At the r2SCAN meta-GGA level, Y4BeS2 [Cmcm] shows a modulus of elasticity in shear of 42 GPa and a Young's modulus of 105 GPa.
At the r2SCAN meta-GGA level, Os₂Ti₃ [P4/mmm, tetragonal] shows a modulus of elasticity in shear of 114 GPa and a Young's modulus of 289 GPa.
According to r2SCAN meta-GGA, RuMn₂V₃ [P4/mmm, tetragonal] has a modulus of elasticity in shear of 94 GPa and a Young's modulus of 222 GPa.
At the r2SCAN meta-GGA level, VO₅As [P2₁/c, monoclinic] shows a modulus of elasticity in shear of 42 GPa and a Young's modulus of 97 GPa.
At the r2SCAN+rVV10 level, RaBaO₄ [Cmmm, orthorhombic] shows a modulus of elasticity in shear of 40 GPa and a Young's modulus of 102 GPa.
According to r2SCAN meta-GGA, Ni₆MnHf [P6₃/mmc, hexagonal] has a modulus of elasticity in shear of 87 GPa and a Young's modulus of 226 GPa.
According to r2SCAN+rVV10, Ca2OTe [P4/nmm] has a modulus of elasticity in shear of 23 GPa and a Young's modulus of 60 GPa.
At the r2SCAN meta-GGA level, Ga₄GeS₄ [Pa3̄, cubic] shows a modulus of elasticity in shear of 33 GPa and a Young's modulus of 80 GPa.
At the DFT (PBEsol) level, Nb₂Cu₃O₈ [P1̄, triclinic] shows a modulus of elasticity in shear of 49 GPa and a Young's modulus of 128 GPa.
According to r2SCAN+rVV10, Y₂CH₂ [P3̄m1, trigonal] has a modulus of elasticity in shear of 72 GPa and a Young's modulus of 174 GPa.
At the r2SCAN meta-GGA level, Cu3AsS4 [Pmn21] shows a modulus of elasticity in shear of 37 GPa and a Young's modulus of 96 GPa. When Cu3AsS4 (phase not stated) is measured, the shear modulus is 47.5 GPa (298 K, ultrasound) and the Young's modulus is 132 GPa (298 K).
At the r2SCAN meta-GGA level, Zr2S [P63/mmc] shows a modulus of elasticity in shear of 67 GPa and a Young's modulus of 172 GPa.
According to r2SCAN meta-GGA, SnTi₃O [Cmcm, orthorhombic] has a modulus of elasticity in shear of 48 GPa and a Young's modulus of 130 GPa.
According to r2SCAN meta-GGA, InAg₄ [I4/m, tetragonal] has a modulus of elasticity in shear of 23 GPa and a Young's modulus of 65 GPa.
At the r2SCAN meta-GGA level, K₅GeAs₃ [Pnma, orthorhombic] shows a modulus of elasticity in shear of 10 GPa and a Young's modulus of 25 GPa.
According to r2SCAN meta-GGA, Be₁₆ZrGe₁₅As₃₂ [P4̄, tetragonal] has a modulus of elasticity in shear of 52 GPa and a Young's modulus of 128 GPa.
According to r2SCAN+U, Sr₄Ca₃CdCo₄P₈O₃₂ [P1, triclinic] has a modulus of elasticity in shear of 40 GPa and a Young's modulus of 103 GPa.
According to r2SCAN+rVV10, InTe5 [Cm] has a modulus of elasticity in shear of 5 GPa and a Young's modulus of 15 GPa.
According to r2SCAN meta-GGA, Ni₂Ge [Pnma, orthorhombic] has a modulus of elasticity in shear of 48 GPa and a Young's modulus of 134 GPa.
According to r2SCAN+rVV10, Al₄Pt₄Ho₃ [Immm, orthorhombic] has a modulus of elasticity in shear of 35 GPa and a Young's modulus of 96 GPa.
According to r2SCAN meta-GGA, HfSe [P4/nmm, tetragonal] has a modulus of elasticity in shear of 38 GPa and a Young's modulus of 94 GPa.
According to r2SCAN+U, BaCaFeF7 [P21/c] has a modulus of elasticity in shear of 24 GPa and a Young's modulus of 62 GPa.
At the r2SCAN meta-GGA level, MoSrN₂ [P6₃/mmc, hexagonal] shows a modulus of elasticity in shear of 138 GPa and a Young's modulus of 341 GPa.
According to r2SCAN+rVV10, CsAuSnSe3 [C2/m] has a modulus of elasticity in shear of 7 GPa and a Young's modulus of 18 GPa.
At the r2SCAN meta-GGA level, Au₆Cu₅ [Immm, orthorhombic] shows a modulus of elasticity in shear of 21 GPa and a Young's modulus of 61 GPa.
According to r2SCAN+rVV10, Tl₂SbAsO₆ [R3, rhombohedral] has a modulus of elasticity in shear of 29 GPa and a Young's modulus of 71 GPa.
At the r2SCAN meta-GGA level, NbTe3 [Cmcm] shows a modulus of elasticity in shear of 21 GPa and a Young's modulus of 53 GPa.
At the r2SCAN meta-GGA level, Ba7Sn(BO3)6 [R-3] shows a modulus of elasticity in shear of 31 GPa and a Young's modulus of 80 GPa.
At the DFT-LDA level, VTiC₂ [R3̄m, rhombohedral] shows a modulus of elasticity in shear of 227 GPa and a Young's modulus of 550 GPa.
At the r2SCAN+U level, Mn₆AuP₇O₂₄ [P2₁/m, monoclinic] shows a modulus of elasticity in shear of 38 GPa and a Young's modulus of 100 GPa.
According to r2SCAN meta-GGA, Cu₂RhSr₂ [Immm, orthorhombic] has a modulus of elasticity in shear of 23 GPa and a Young's modulus of 62 GPa.
At the r2SCAN meta-GGA level, Ca₄GeN₄ [P2₁/c, monoclinic] shows a modulus of elasticity in shear of 53 GPa and a Young's modulus of 134 GPa.